Sb2Br5Cl (space group No. 1) was studied in r2SCAN+rVV10, where its atomic volume equals 35.9 Å3/atom.

Within r2SCAN, a (101) slab of MoTc4BeSi2 (space group No. 140) is found to have a surface energy σ of 2.42 J m-2.

Within r2SCAN, spinel cadmium orthosilicate is found to have a crystallographic density D_x of 6.41 g/cm3, a signed distance to the hull of all other phases (positive above) of 119 meV per atom and a cohesive energy of 4.55 eV atom⁻¹.

Within HSE06+D3, Bi2Sn2TeS4 (space group P-3m1) is found to have a calculated band-gap energy of 0.90 eV.

trifluoramine oxide (space group No. 160) was studied in r2SCAN+rVV10, where its incompressibility equals 6 GPa.

Within Meep, on r2SCAN with the gap of HSE06, SrCa6Pd3O12 (space group C2) is found to have a wire grid polarizer contrast ratio at 193 nm of 49.3 dB and a wire grid polarizer transmission (193 nm) of 27 %.

CdGe4As2 (space group No. 141) was studied in r2SCAN, where its total magnetic moment per atom equals 0.00 μ_B/atom.

Within HSE06, Fe2Se3S (space group No. 6) is found to have a calculated band-gap energy of 1.59 eV.

ZrTaTe6 (space group No. 6) (spin-orbit: if heavy) was studied in Eliashberg theory (on r2SCAN's linear response, with PBEsol's spin-orbit correction), where its coherence length ξ of the defect-free superconductor from r2SCAN, with any correction for spin-orbit interaction equals 2570 nm and its product λ⟨ω²⟩ of EPC constant and mean square phonon frequency in r2SCAN, with any SOC correction equals 75 meV².

Within r2SCAN, CuHgZnGaSeS3 (space group No. 1) is found to have an atomic volume of 21.2 Å3/atom.

Within G₀W₀@r2SCAN, VRhB3 (space group Cmcm) is found to have a τ_e at 2 eV (G₀W₀) of 4.5 fs, a G₀W₀ IMFP for 2 eV electrons of 1.3 nm, a G₀W₀ IMFP for 5 eV electrons of 0.7 nm, an inelastic lifetime τ of 2 eV holes in the G0W0 approximation of 6.8 fs and an inelastic scattering length of holes at 2 eV in the G0W0 approximation of 1.8 nm.

Within HSE06, MgHg4S5 (space group No. 119) is found to have a calculated band-gap energy of 0.96 eV.

Cu2Nb4O11 (space group No. 4) was studied in r2SCAN+U, where its crystallographic density D_x equals 5.29 g/cm3.

A (101) slab of Ag2MgGeTe4 (space group No. 82) was studied in r2SCAN+rVV10, where its surface energy σ equals 0.41 J m-2.

A (10-12) slab of SrClF3 (space group No. 187) was studied in r2SCAN (remark: perhaps lowered by a distortion), where its surface energy σ equals 0.37 J m-2.

A (011) slab of LiMg5Sn5VN12 (space group No. 7) was studied in r2SCAN (remark: may be polar), where its surface energy σ equals 1.71 J m-2.

Within r2SCAN, La3Ga5HfO14 (space group P321) is found to have a ΔE_f of -2.89 eV atom⁻¹.

Within r2SCAN, PbTiWO6 (space group No. 14) is found to have a G of 58 GPa and an elastic modulus of 149 GPa.

wurtzite aluminum nitride (temperature: 300, grain: 20) was studied in Boltzmann equation in r2SCAN, where its average κ_L at 300 K (BTE, r2SCAN) equals 336.61 W/m·K, its κ_lat along the lowest-conductivity axis (T = 300 K, BTE, r²SCAN) equals 311.42 W/m·K, its lattice thermal conductivity anisotropy ratio κ_max/κ_min at 300 K (BTE, r2SCAN) equals 1.12, its r2SCAN BTE mode-averaged phonon linewidth normalized by frequency at 300 K equals 0.19 %, its fraction of the phonon thermal conductivity carried by interband tunneling at 300 K (r2SCAN BTE) equals 0.03 % and its r2SCAN orientationally averaged lattice thermal conductivity κ_lat for 20 nm grains at 300 K equals 36.5 W/m·K. Experimentally, it has a thermal conductivity of 285 W/(m K) (300 K).

Cu2ZnSiSe4 (space group I-4) was studied in r2SCAN, where its incompressibility equals 71 GPa.

Sb2TeSe2 (space group No. 164) was studied in HSE06, where its calculated band-gap energy equals 0.80 eV.

Within r2SCAN, antiperovskite Li3HTe is found to have a crystallographic density D_x of 3.36 g/cm3, a signed distance to the hull of all other phases (positive above) of 29 meV per atom and a cohesive energy of 2.74 eV atom⁻¹.

2H-molybdenum ditelluride (space group No. 194) was studied in phonons at Γ and the response to a field (r2SCAN+D4), where its static dielectric constant used in AMSET equals 16.4 and its effective polar phonon energy equals 32 meV.

InGa3Se4 (space group No. 186) was studied in DD-r2SCANH with spin-orbit coupling, where its offset of the lowest direct gap above the band gap computed with DD-r²SCANH equals 0.00 eV.